DFT results

According to PBEsol, AlIrHfCa (F4̄3m, #216) has a median photon energy of the optical transitions of 2.500 eV, a VRH Poisson's ratio of 0.309, an isotropic aggregate V_P of 4.509 km/s, a transverse sound velocity v_t of the polycrystalline aggregate of 2.371 km/s and an elastic-constant Debye temperature T_D of 304.0 K.